DFT results

We ran DFT (r2SCAN) on the recoil ejection of H from the surface of H-Si(100)(2×1) with one Si-H bond on each dimer atom (kick 50° from the outward normal at a random open azimuth to the H atom, which has 1 H-Si bond to the surface and is outermost, 1.18 nm² cell at 0 K) and found that its H–Si internuclear separation for the bond holding it to the surface before the recoil is applied is 1.49 Å and its q(H) of the kicked atom (Bader partitioning, before recoil) is -0.61 e.